Computed values

r²SCAN+rVV10 run on amorphous Hf74La26 oxynitride with 41% N (remark: a learned potential made the glass; this method failed its lab check; its conductivities tend to be low) finished: diffuson thermal conductivity (Allen-Feldman) at 300 K = 0.753 W m⁻¹ K⁻¹, coefficient of thermal diffusivity at 300 K = 0.331 mm²/s
r²SCAN+rVV10 run on glassy GeSiTe (atomic ratio Ge:Si:Te = 42:22:36) (remark: a learned potential made the glass; this method failed its lab check; its conductivities tend to be low) finished: diffuson thermal conductivity (Allen-Feldman) at 300 K = 0.181 W m⁻¹ K⁻¹, coefficient of thermal diffusivity at 300 K = 0.132 mm²/s